Calculated properties

In experiments on unstrained TiO2 (anatase, I41/amd), the electron mass is 1 m_e (single crystal).
Task: estimate the DFT-PBEsol result for baddeleyite-type TiO2 (under biaxial strain of -1.5% in the (010) plane).
Answer: electron band mass 1.42 m_0

Task: estimate the DFT-PBEsol result for NaLaScNbO6 (C2/m, no. 12) (uniaxial strain ε = +1% along [100]) (remark: doubtful).
Answer: electron band mass 0.82 m_0

Q: What does GFN1-xTB (tight binding) give for a nanosheet of W2Mo2S5Se3?
A: The electron band mass is 0.54 m_0.

Q: What does LDA+U give for Bi2FeAlO6 (R-3, no. 148) (under biaxial strain of -2% in the (0001) plane)?
A: The electron band mass is 0.60 m_0.

Task: estimate the GLLB-SC result for cubic perovskite RbPbCl3 (at 0.5 GPa).
Answer: electron band mass 0.30 m_0

Task: estimate the DFT-r2SCAN result for clinopyroxene MgGeO3 (C2/c) (+3.6% uniaxial strain along [001]).
Answer: electron band mass 0.37 m_0

Q: What does PBE+D3(BJ) give for Hf5S6Se4 (Cm, no. 8) (under biaxial strain of -2% in the (001) plane) (remark: doubtful: the gap is so narrow that the bands may be inverted)?
A: The electron band mass is 0.42 m_0.

Experimentally, SiO2 (amorphous) has an electron mass of 0.5 m_e (film, tunnelling effective mass, thermally grown thin oxide, Fowler-Nordheim tunnelling).
Q: What does GLLB-SC give for SiO2 (P6222) (+3% biaxial strain in the (10-10) plane, other dimensions held)?
A: The electron band mass is 0.55 m_0.

Task: estimate the DFT-r2SCAN result for Y2TaNbO8 (P2, no. 3) (at 12 GPa) (remark: doubtful: the k-points may have missed a band edge, or a crossing of bands).
Answer: electron band mass 3.76 m_0

Q: What does DFT-PBE give for KSrHfBiO6 (F-43m, no. 216) (under biaxial strain of -0.75% in the (111) plane) (remark: doubtful)?
A: The electron band mass is 0.36 m_0.

Task: estimate the mBJ result for In2YAlN4 (P1, no. 1).
Answer: electron band mass 0.25 m_0

Task: estimate the DFT-PBEsol result for PbAl2ZrO6 (I-42m).
Answer: electron band mass 0.93 m_0

Q: What does mBJ+SOC give for Cs2SiF6 (Fm-3m, no. 225) (at 5 GPa)?
A: The electron band mass is 0.75 m_0.

Q: What does GLLB-SC give for PbSnSSe (Pm, no. 6) (under biaxial strain of -3% in the (001) plane)?
A: The electron band mass is 0.26 m_0.

Q: What does DFT-PBEsol give for YNbO4 (P21, no. 4) (-3% biaxial strain in (001), no Poisson relaxation)?
A: The electron band mass is 1.21 m_0.

Task: estimate the DFT-r2SCAN result for HfTiSi2O8 (Pmmm) (-1.5% biaxial strain in the (010) plane).
Answer: electron band mass 0.83 m_0

Q: What does DFT-PBE give for Sc2In3BN6 (Cm, no. 8)?
A: The electron band mass is 0.21 m_0.

Task: estimate the DFT-PBEsol result for a sheet of SnO (+3% uniaxial strain along a shortest lattice vector, other dimensions held).
Answer: electron band mass 0.44 m_0

Q: What does DFT-PBE give for In4GaAlP6 (Cm)?
A: The electron band mass is 0.10 m_0.

Task: estimate the LAK result for LiLu4GaS8 (F-43m, no. 216).
Answer: electron band mass 0.34 m_0

Q: What does DFT (LDA) give for Ga3AlO6 (Cm, no. 8) (uniaxial strain ε = +2% along [010])?
A: The electron band mass is 0.27 m_0.

Task: estimate the DFT (LDA) result for Cd3ZnSe2Te2 (Cm, no. 8).
Answer: electron band mass 0.05 m_0

Q: What does DFT-PBEsol give for a nanosheet of Al4TeSeS2?
A: The electron band mass is 0.43 m_0.

When unstrained C (diamond, Fd-3m) is measured, the electron mass is 0.386 m_e (single crystal, conductivity, time-resolved cyclotron resonance).
Task: estimate the PBE+D4 result for diamond (C) (under biaxial strain of -1% in the (001) plane).
Answer: electron band mass 0.39 m_0

Q: What does r2SCAN+D3(BJ) give for K3HI2 (P4/mmm)?
A: The electron band mass is 0.78 m_0.

Q: What does DFT-r2SCAN give for CuAlTi2O6 (R3, no. 146) (remark: doubtful)?
A: The electron band mass is 3.20 m_0.

Task: estimate the DFT-PBE result for Ga5ScN6 (P3m1).
Answer: electron band mass 0.19 m_0

Task: estimate the DFT-PBEsol result for Y2SiWO8 (I-4, no. 82) (uniaxial strain ε = +1.5% along [001]).
Answer: electron band mass 2.05 m_0

Task: estimate the DFT (LDA) result for ZrTiO4 (Cm, no. 8) (uniaxial strain ε = +1.6% along [010]).
Answer: electron band mass 4.15 m_0

Task: estimate the r2SCAN+rVV10 result for GaAl5P3As3 (P3m1, no. 156) (under biaxial strain of +1% in the (0001) plane).
Answer: electron band mass 0.34 m_0

Q: What does DFT-PBEsol give for Sn2GeSiO8 (I-4, no. 82) (under biaxial strain of +1.6% in the (110) plane)?
A: The electron band mass is 0.20 m_0.

Task: estimate the DFT-r2SCAN result for MgVAsO6 (Cm) (remark: doubtful).
Answer: electron band mass 2.97 m_0